Calculated properties

Within r2SCAN+U+rVV10, Co(N2H5)2(SO4)2 (space group P-1) is found to have a stiffness coefficient c11 of 114 GPa, a stiffness coefficient c12 of 42.4 GPa, a stiffness coefficient c13 of 27.8 GPa, a stiffness coefficient c22 of 68.3 GPa, a stiffness coefficient c23 of 23.5 GPa and a stiffness coefficient c33 of 90.0 GPa.
suredaite (PbSnS₃) was studied in r2SCAN+rVV10, where its stiffness coefficient c44 equals 22.0 GPa, its stiffness coefficient c55 equals 21.8 GPa and its stiffness coefficient c66 equals 36.8 GPa.